Calculated properties

r²SCAN+rVV10 predicts that Hg2ZnTe3 (space group Cc) has a density of 7.28 g/cm^3, an E_compound − E_competing phases of 5 meV atom⁻¹ and an E_coh of 2.06 eV/atom.
r2SCAN gives Sr(OH)F (space group Pmn21) a calculated bandgap energy of 5.3 eV.
r2SCAN predicts that Th2Ni3P4 (space group P-4m2) has a net magnetic moment μ of 0.0 μ_B/atom.
the RPA on formation and cohesion (on r²SCAN's orbitals) predicts that rhombohedral As2 S1 Te2 (space group R-3m) has a RPA-calculated E_form of -0.03 eV/atom and a cohesive energy in the random-phase approximation of 2.59 eV/atom.
r²SCAN+rVV10 gives the (110) surface plane of cubic lead cadmium selenide (Pb3CdSe4) (space group Pm-3m) a surface energy σ of 0.4 J m-2.
r2SCAN gives the (210) surface of Co2FeGa (space group Fm-3m) a surface energy σ of 2.5 J m-2.
r²SCAN+rVV10 predicts that tetragonal radium bismuth oxide (Ra5Bi2O2) (space group P4/mmm) has a net magnetic moment μ of 0.0 μ_B/atom.
r2SCAN predicts that the (10-11) surface plane of hexagonal zirconium lead carbide (Zr2PbC) (space group P6_3/mmc) has a surface energy σ of 1.6 J m-2.
r²SCAN+rVV10 predicts that the (102) surface of Rb2CrF5 (space group Pnma) has a surface energy σ of 0.4 J m-2.
r2SCAN predicts that tetragonal Ca-Y compound Ca8Y (space group I4/mmm) has a formation energy from the elements of 0.1 eV/atom.
r2SCAN predicts that hexagonal yttrium ruthenium boride (YRu3B2) (space group P6/mmm) has a bulk modulus B of 236 GPa.
r2SCAN gives Cr2Re (space group Fd-3m) a shear modulus μ of 118 GPa and an elastic modulus of 316 GPa.
diffusion Monte Carlo on cohesion (with LDA's fixed nodes) gives monoclinic S4 Si1 Sr2 (space group P2_1/m) an E_coh (DMC) of 4.66 eV/atom.
r2SCAN gives cubic magnesium palladium telluride (MgPdTe) (space group F-43m) a formation energy from the elements of -0.7 eV/atom.
PBEsol+DMFT at 600 K with a fixed double counting, paramagnetic predicts that orthorhombic Hf-V-W compound HfVW (space group Imma) has a DMFT-calculated electronic gap of the paramagnet of 0.0 eV, a correlation-induced mass enhancement calculated with DMFT of 1.10, a γ_DMFT per f.u. of 11.9 mJ/(mol K²), a largest equal-time local moment ⟨m_z²⟩^(1/2) from dynamical mean-field theory (DMFT) of 1.86 Bohr magnetons and a max. long-lived local moment m_z (DMFT, PM phase) of 0.30 Bohr magnetons.
r²SCAN+rVV10 predicts that orthorhombic rubidium samarium silver selenide (RbSm2Ag3Se5) (space group Cmcm) has a shear modulus μ of 22 GPa and an elastic modulus of 56 GPa.
r²SCAN with independent particles and G0W0's gap predicts that cubic lutetium stannate (space group Fd-3m) (gap: G0W0, wavelength: 589, thickness: 500) has a polarization anisotropy of the absorption onset of 0.00 eV, an optical absorption coefficient α at 589 nm of 0.00 per μm, a theoretical maximum solar cell efficiency for a film 500 nm thick of 0.0 %, an ε_∞ (IPA) of 3.71 and an Abbe number of 50.2.
r²SCAN+rVV10 predicts that α-CuV2O6 (space group P-1) has a density of 4.52 g/cm^3, an E_compound − E_competing phases of -20 meV atom⁻¹ and an E_coh of 5.62 eV/atom.
r2SCAN gives a cubic Ni-Ta-Ga compound Ni2TaGa(110) slab (space group Fm-3m) (spin-unpolarized) a surface energy σ of 2.1 J m-2.
r2SCAN gives a hexagonal Nb-Fe-Al compound Nb2FeAl3(20-21) slab (space group P6_3/mmc) a surface energy σ of 2.1 J m-2.
HSE06 predicts that cubic scandium rhodium telluride (ScRhTe) (space group F-43m) has a calculated bandgap energy of 1.0 eV.
r²SCAN+rVV10 predicts that rhombohedral rubidium potassium gold antimonide (RbK2Au3Sb2) (space group R-3m) has a formation energy from the elements of -0.5 eV/atom.
r²SCAN+rVV10 gives an orthorhombic I2 Se1 Tl4(001) slab (space group Cmce) (remark: perhaps lowered by a distortion) a surface energy σ of 0.2 J m-2.
derived from the RPA on formation and cohesion (on r²SCAN's orbitals) gives Ca6Mg7H26 (space group C2/m) a formation energy per hydrogen atom in the random phase approximation of -0.623 eV.